formula; system; method; remark; ¹⁷O quadrupolar coupling constant C_Q [MHz]
amorphous InGaZnO4 (cooled at 3 K/ps); O atom (bonded to 1 In, 1 Ga and 1 Zn at 1.84 to 2.07 Å), defect-free, quenched sample 2; r2SCAN with semicore states; "such values missed their lab check; a learned potential made the glass"; 4.33